Calculated properties

rMS-RPBEl run on Li2TeS3 (P21/c), (001) surface, 3.8 Å film finished: electron affinity = 3.64 eV